DFT results

Al₂Fe (space group Fm3̄m, cubic) by r²SCAN => mean atomic volume 16.2 A^3/atom
Zr₂InCsO₆ (space group P3̄1m, trigonal) by r²SCAN+rVV10 => magnetization M 0.00 μB per atom
dimerized surface with F–Si–Si(NH)–OH units at +0.5 percent applied strain by VASP (PBE, initial state) => O 1s binding energy shift -0.09 eV, Si 2p core-level shift of the right atom 0.40 eV
KSbF₆ (space group R3̄, rhombohedral) by DD-RSH-CAM with spin-orbit coupling => calculated Eg^dir − Eg (DD-RSH-CAM) 0.03 eV
vacancy-ordered double perovskite HfCs₂Br₆ by r²SCAN+rVV10 => enthalpy of formation -1.93 eV atom⁻¹ [experimental value: formation enthalpy -2.065 eV/atom (298 K)]
AlRe₂WSi (space group I4mm, tetragonal) by r²SCAN => mean atomic volume 14.2 A^3/atom
InSr₂N(001) slab (space group Pm, monoclinic) by r²SCAN+rVV10 => surface formation energy 0.72 J m-2
PbY₃C(110) slab (space group Pm3̄m, cubic) by r²SCAN+rVV10 => surface formation energy 1.43 J m-2
scheelite-type WBaO₄ (space group I4₁/a, tetragonal), start: r²SCAN by G0W0@r²SCAN => smallest vertical quasi-particle gap at the G₀W₀ level with an r²SCAN reference 7.42 eV, ΔEg (direct minus fundamental, G0W0 from r²SCAN) 0.06 eV
TlMo6S8 (space group R-3) by r²SCAN (remark: the magnetic order is undecided) => magnetization M 0.08 μB per atom
TaO3 (space group Pm-3m) by r²SCAN => enthalpy of formation -2.40 eV atom⁻¹
Pd₂ScCa (space group Fm3̄m, cubic) by GGA-PBE => D_calc 6.24 g/cm^3, decomposition energy (negative if stable) 66 meV/atom, cohesion energy 4.09 eV atom⁻¹, density of states at the Fermi level 0.57 per eV per atom
LaNiIn (space group P-62m), (11-20) surface, no spin by r²SCAN => surface formation energy 1.08 J m-2
Tl2Cu2ThSe4 (space group C2/m) by r²SCAN+rVV10 => mean atomic volume 25.3 A^3/atom
Ti₂ZrBa₃O₉ (space group Cm, monoclinic) by r²SCAN+rVV10 => enthalpy of formation -3.54 eV atom⁻¹
zinc-blende SiC(111) (C face, θ_H = ⅔ ML, θ_Cl = ⅓ ML) under an applied strain of −0.5% by GGA-PBEsol (remark: counted from the hydrogen-terminated face) => induced surface stress 0.0570 N/m